## CH3N(CH2)NH2(ads) → CH3NCH2(ads) + NH2(ads) on Mo(110)
optB88-vdW//rev-vdW-DF2 results
remark: the same calculation in rev-vdW-DF2 missed its lab check
forward barrier E_a,fwd, referenced to the adsorbed reactant: 0.31 eV

## surface reaction cyclo[CH(CH2CH3)CH2CH2CH2CH2](ads) → cyclo[C(CH2CH3)CH2CH2CH2CH2](ads) + H(ads) on Ru(10-11)
optB88-vdW//rev-vdW-DF2 results
remark: the same calculation in rev-vdW-DF2 missed its lab check
forward barrier E_a,fwd, referenced to the adsorbed reactant: 0.76 eV
E_TS − E(gas-phase reactant): -0.28 eV

## the reaction cyclo[CCCH2CH2CHCHCH2CH]* → cyclo[CCCH2CHCHCHCH2CH]* + H* on Rh(211)
optB88-vdW//rev-vdW-DF2 results
remark: the same calculation in rev-vdW-DF2 missed its lab check
forward barrier E_a,fwd, referenced to the adsorbed reactant: 0.73 eV